Calculated properties

Q: What does HISS give for interstitial-type O defect near the boundary of a SiO2 layer on Si3N4 (within amorphous SiO2, 1.9 Å off interface 1, attached to 2 Si in charge state q = +2, to 2 Si in charge state q = -2) (remark: one site in one model; includes a wider rearrangement of the stack; the defect moves or rebonds away from this site; not converged with the cell's size; the same calculation in HSE06 missed its lab check)?
A: The effective electron correlation energy, U_eff, of the defect in charge state +1 is 0.72 eV and the effective electron correlation energy, U_eff, of the defect in charge state 0 is 2.75 eV.

Task: estimate the transition-state theory on ωB97M-V//r²SCAN+rVV10 result for the reaction O-H* + HfCl4 → O-HfCl3* + HCl at a full inhibitor layer of pyrrole (bound by pyrrole + OH* → C4H4N* + H2O; 3.3 per nm²), less one molecule per cell, on amorphous HfO2 with 6.7 OH per nm² (1.19 nm² cell, gas at 10 Pa) (remark: not checked against measurements; one patch of a glass that a learned potential made; with estimated vibrations).
Answer: activation energy for reaction out of the adsorbed state from the Arrhenius equation at 250 °C 1.59 eV, log k (base 10, k in s⁻¹) for the surface reaction from the adsorbed state at 250 °C -2.2, lg(k_rev/s⁻¹), T = 250 °C 10.4 and log10 of the probability of reaction per gas-surface collision at 250 °C 0.0

Task: estimate the r²SCAN on r²SCAN+rVV10 geometries result for a Zr atom (bonded to 4 Cl, and to 2 O of the surface) of intact adsorbed ZrCl4 on Si(100)-(2×1), with one OH and one H on each dimer, and every OH on the same side of the row (coverage 0.85 per nm²).
Answer: ground-state Bader charge of Zr 2.43 e

Task: estimate the rev-vdW-DF2 result for the decomposition of surface-bound CH2CH2I to surface-bound CH2CHI and hydrogen adatom on Ir(111) (remark: not checked against measurements).
Answer: surface reaction energy ΔE, each adsorbate in its own cell 0.07 eV

Q: What does r²SCAN give for substitutional Ga on the Al site in alpha-alumina (remark: this charge state isn't settled)?
A: The shortest Ga–O separation, defect charge +1 is 1.83 Å and the displacement of Ga from the lattice site in charge state +1 is 0.18 Å.

Q: What does HSE06 give for substitutional Tc on the Zr site in monoclinic zirconia (minimum-energy configuration at every charge state) (remark: not checked against measurements)?
A: The donor level (+/0) above Ev is 1.97 eV, the pressure derivative of the (+1/0) level position above the valence-band maximum is 27 meV/GPa and the pressure derivative of the (+1/0) level depth below the conduction-band minimum is -30 meV/GPa.

Q: What does r²SCAN ΔSCF on r²SCAN+rVV10 geometries give for a C atom (bonded to H and 2 C; one of 2 alike) of intact adsorbed Pt(MeCp)Me3 on pristine (010) facet of Pnma NiSi (smallest lattice constant b) (adsorption density 0.89 nm⁻²) (remark: its lab check passed, but had no case like this; the thin slab distorts; the surface is metastable, as it has a lower form; partly dissociated, with a bond stretched by over 18%; at best metastable, as a reacted form is lower)?
A: The Fermi-referenced C 1s XPS binding energy calibrated to a single measured peak is 283.96 eV.

Q: What does harmonic transition-state theory on r²SCAN+rVV10//rev-vdW-DF2 give for the decomposition of surface-bound CH3NC(CH3)NCH2 to surface-bound CH3NC(CH3)NCH and hydrogen adatom on Ru(0001) (remark: the same calculation in rev-vdW-DF2 missed its lab check on barriers)?
A: The log10(kf/s⁻¹) at 200 °C is 9.7, the log10(kf/s⁻¹) at 300 °C is 10.3, the log10(kf/s⁻¹) at 400 °C is 10.8, the log₁₀(k_−1/s⁻¹), reverse step, per site with θ = 1 for each reacting adsorbate, T = 300 °C is 7.0 and the log10 of the reaction probability per incident gas molecule at 300 °C is 0.0.

Q: What does RPBE//r²SCAN+rVV10 give for the etch step (*N)SiF3 + HF(g) + NH3(g) → *NH + NH3(g) + SiF4(g) (HF breaking the last Si-N back bond, with NH3 as the proton's relay; once the site has reacted with 2 HF; the site also has a dative bond to *NH2) on amorphous Si3N4 surface terminated with 4.3 NH2 and 4.3 NH per nm² (initial coordination shell of Si: three F at 1.61, 1.61 and 1.63 Å, two N at 1.73 and 2.15 Å, rupture of the 1.73 Å bond, supercell area 1.16 nm²) (remark: r2SCAN+rVV10 missed its lab check on barriers; a higher saddle may lie on the way; its edge-sharing tetrahedra may be unusually reactive; one patch of a glass that a learned potential made; one site of one small amorphous model; the by-product is still bonded; the surface is metastable, as it has a lower form)?
A: The reverse barrier from the adsorbed products is 1.35 eV.

Task: estimate the LAK on r²SCAN geometries result for a Ga atom (bonded to 4 O; 3.64 Å from the defect) at an O vacancy (charge 0; the missing O was bonded to 2 Ga and 2 Zn; nearest metals Ga at 1.4 Å, Ga at 1.6 Å, Zn at 2.1 Å, Zn at 2.6 Å and Ga at 3.4 Å) in amorphous Ga-Zn oxide (Ga:Zn = 2:1) (remark: such values missed their lab check; a learned potential made the glass).
Answer: ⁷¹Ga quadrupole coupling C_Q (eQV_zz/h) 17.3 MHz

Task: estimate the r²SCAN+rVV10 result for an unsupported 10-cation-layer slab model of the rutile (P42/mnm) TiO2 (001) surface (2×2 in-plane cell, uptake of 4 NH3 per face per 84 Å²) (remark: not checked against measurements).
Answer: effective coordination number in cation layer 1 from the surface, averaged over both faces 4.4, effective coordination number in cation layer 2 from the surface, averaged over both faces 5.1, effective coordination number in cation layer 3 from the surface, averaged over both faces 5.45, effective coordination number in cation layer 4 from the surface, averaged over both faces 5.6 and effective coordination number in cation layer 5 from the surface, averaged over both faces 5.6

Task: estimate the scalar-relativistic r²SCAN result for an isolated pair of neutral Rh and Bi atoms (lowest electronic state found, spin-unrestricted) (remark: spin-contaminated, so the true ground state's may differ).
Answer: net unpaired electron count at an internuclear distance of 0.6 Å 0.00

Q: What does r²SCAN give for HfO2:Mn (Pca2₁, 3.12% cation-site substitution, 1.56% of O sites vacant for charge balance) (fully relaxed Hf31MnO63 supercell, one special quasi-random structure) (remark: not checked against measurements)?
A: The bulk modulus (Voigt–Reuss–Hill average) is 215 GPa and the VRH shear modulus is 110 GPa.

Q: What does HSE06-D3(BJ) on r²SCAN+rVV10 geometries give for 2L BN (parallel, Ab/Bc) (biaxial strain of -4%, stacking sequence read from the bottom up, capital letters denote anions) (remark: not checked against measurements)?
A: The change in electrostatic potential from the bottom vacuum to the top vacuum is 89.6 mV.

Task: estimate the harmonic transition-state theory on rev-vdW-DF2 result for the dissociation of cyclo[CH2CH2CH2CH2CH2CH]* into cyclo[CH2CH2CH2CH2CHCH]* and H* on the Si-terminated (112) surface of tetragonal MoSi2 (remark: this method missed its lab check on barriers).
Answer: log10(kf/s⁻¹) at 200 °C -3.7, log10(kf/s⁻¹) at 300 °C -0.7, log10(kf/s⁻¹) at 400 °C 1.4 and log₁₀(k_−1/s⁻¹), reverse step, per site with θ = 1 for each reacting adsorbate, T = 300 °C 1.5

Q: What does r²SCAN give for the CsCl-type IrAl(110) / 7 atomic planes of Ti-terminated rock-salt TiN(111) / CsCl-type IrAl(110) junction (listed from the bottom up, matched at 6:10:6 surface cells, strained by up to 1.3%, each crystal's close-packed rows turned from the last one's by 19° then 19°) (remark: an idealized interface)?
A: The interlayer distance between TiN and the upper IrAl is 2.37 Å, the d_min(N-Al) between the TiN and the top IrAl is 3.56 Å, the d_min(N-Ir) between the TiN and the top IrAl is 3.52 Å, the d_min(Ti-Al) between the TiN and the top IrAl is 2.63 Å and the d_min(Ti-Ir) between the TiN and the top IrAl is 2.48 Å.